Crystal; System; Method; Remark; Result
low-density a-InGaZnO4 (ρ = 5.24 g/cm³); "O atom (bonded to 1 Ga and 2 Zn; 3.43 Å from the defect) at interstitial H (charge -1; as a hydroxyl; nearest metals Ga at 2.5 Å, Zn at 2.5 Å, In at 2.7 Å, Zn at 3.0 Å and In at 3.1 Å)"; r2SCAN; "such values missed their lab check; a learned potential made the glass; it may ionize in a larger cell; metals trap two of the electrons, and in HSE06 such forms are almost never as stable as charge +1; includes a lasting rearrangement of the glass"; "quadrupole coupling C_Q of ¹⁷O 5.08 MHz; field-gradient asymmetry η 0.55"
amorphous 1:1:2 indium-gallium-zinc oxide; "O atom (bonded to 2 In and 1 Ga; 2.97 Å from the defect) at an O vacancy holding one H (charge -1; as H on metal; the missing O was bonded to 1 In, 1 Ga and 2 Zn; nearest metals Zn at 1.9 Å, Zn at 1.9 Å, In at 2.5 Å, Ga at 2.9 Å and In at 3.4 Å)"; r2SCAN; "such values missed their lab check; a learned potential made the glass; it may ionize in a larger cell; metals trap two of the electrons, and in HSE06 such forms are almost never as stable as charge +1; includes a lasting rearrangement of the glass"; "quadrupole coupling C_Q of ¹⁷O 5.02 MHz; field-gradient asymmetry η 0.85"
amorphous ternary oxide containing indium and zinc in a mole ratio of 1 to 5; "O atom (bonded to 4 Zn; 3.02 Å from the defect) at an O vacancy (charge 0; the missing O was bonded to 1 In and 3 Zn; nearest metals Zn at 1.7 Å, Zn at 1.8 Å, Zn at 2.1 Å, In at 2.2 Å and Zn at 2.9 Å)"; HSE06 on r2SCAN geometries; "such values missed their lab check; a learned potential made the glass; it may ionize in a larger cell"; quadrupole coupling C_Q of ¹⁷O -2.61 MHz
amorphous 2:1:1 indium-gallium-zinc oxide; "O atom (bonded to 1 In and 3 Zn; 1.99 Å from the defect) at interstitial H (charge -1; as a hydroxyl; nearest metals In at 2.6 Å, Zn at 2.6 Å, In at 2.6 Å, In at 2.6 Å and Zn at 2.7 Å)"; r2SCAN; "such values missed their lab check; a learned potential made the glass; it may ionize in a larger cell; metals trap two of the electrons, and in HSE06 such forms are almost never as stable as charge +1"; "quadrupole coupling C_Q of ¹⁷O -2.51 MHz; field-gradient asymmetry η 0.08"
In2O3 in the amorphous phase; "O atom (bonded to 3 In; 3.04 Å from the defect) at an O vacancy (charge +2; the missing O was bonded to 4 In; nearest metals In at 2.1 Å, In at 2.2 Å, In at 2.9 Å, In at 3.0 Å and In at 3.9 Å)"; LAK on r2SCAN geometries; "such values missed their lab check; a learned potential made the glass"; quadrupole coupling C_Q of ¹⁷O 4.91 MHz
amorphous 2:1:2 indium-gallium-zinc oxide; "O atom (bonded to 3 In and 1 Ga; 3.66 Å from the defect) at an O vacancy holding two H (charge +2; as one H on metal and a hydroxyl; the missing O was bonded to 2 In, 1 Ga and 1 Zn; nearest metals Zn at 1.9 Å, In at 2.2 Å, Ga at 2.4 Å, In at 2.6 Å and Zn at 3.2 Å)"; LAK on r2SCAN geometries; "such values missed their lab check; a learned potential made the glass"; quadrupole coupling C_Q of ¹⁷O 2.31 MHz
amorphous 3:1:1 indium-gallium-zinc oxide; "O atom (bonded to 3 In and 1 Ga; 2.60 Å from the defect) at an O vacancy (charge 0; the missing O was bonded to 2 In and 1 Zn; nearest metals In at 2.0 Å, Zn at 2.1 Å, In at 2.6 Å, In at 2.7 Å and Ga at 3.4 Å)"; HSE06 on r2SCAN geometries; "such values missed their lab check; a learned potential made the glass; it may ionize in a larger cell"; quadrupole coupling C_Q of ¹⁷O 2.95 MHz
amorphous 5:1:6 indium-gallium-zinc oxide; "O atom (bonded to 2 In and 3 Zn; 3.75 Å from the defect) at interstitial H (charge -1; as a hydroxyl; nearest metals Zn at 2.1 Å, In at 2.4 Å, Zn at 2.5 Å, Zn at 2.6 Å and Zn at 2.9 Å)"; LAK on r2SCAN geometries; "such values missed their lab check; a learned potential made the glass; the structure isn't a minimum in HSE06; it may ionize in a larger cell; metals trap two of the electrons, and in HSE06 such forms are almost never as stable as charge +1; includes a lasting rearrangement of the glass"; quadrupole coupling C_Q of ¹⁷O -1.12 MHz
amorphous 2:2:1 indium-gallium-zinc oxide; O atom (bonded to 1 In and 2 Ga at 1.85 to 2.14 Å), non-defective cell, melt-quench realization 8; LAK on r2SCAN geometries; "such values missed their lab check; a learned potential made the glass"; quadrupole coupling C_Q of ¹⁷O 4.82 MHz
amorphous 10:1:1 indium-gallium-zinc oxide; O atom (bonded to 3 In and 1 Zn at 2.12 to 2.28 Å), non-defective cell, melt-quench realization 3; LAK on r2SCAN geometries; "such values missed their lab check; a learned potential made the glass"; quadrupole coupling C_Q of ¹⁷O -1.76 MHz
amorphous 3:1:2 indium-gallium-zinc oxide; O atom (bonded to 3 In at 2.03 to 2.20 Å), non-defective cell, melt-quench realization 6; r2SCAN; "such values missed their lab check; a learned potential made the glass"; "quadrupole coupling C_Q of ¹⁷O 3.01 MHz; field-gradient asymmetry η 0.73"
amorphous 1:2:1 indium-gallium-zinc oxide; "O atom (bonded to 2 Ga; to 3 Ga without the defect; 3.10 Å from the defect) at an O vacancy (charge +2; the missing O was bonded to 2 Ga and 1 Zn; nearest metals Zn at 2.1 Å, Ga at 2.7 Å, Ga at 2.9 Å, Ga at 3.3 Å and Ga at 3.3 Å)"; HSE06 on r2SCAN geometries; "such values missed their lab check; a learned potential made the glass; includes a lasting rearrangement of the glass"; quadrupole coupling C_Q of ¹⁷O -4.68 MHz
amorphous 5:1:3 indium-gallium-zinc oxide; "O atom (bonded to 2 In and 2 Zn; 3.16 Å from the defect) at interstitial H (charge +1; as a hydroxyl; nearest metals Zn at 2.4 Å, In at 2.7 Å, In at 2.9 Å, In at 2.9 Å and In at 2.9 Å)"; r2SCAN; "such values missed their lab check; a learned potential made the glass; includes a lasting rearrangement of the glass"; "quadrupole coupling C_Q of ¹⁷O 2.08 MHz; field-gradient asymmetry η 0.58"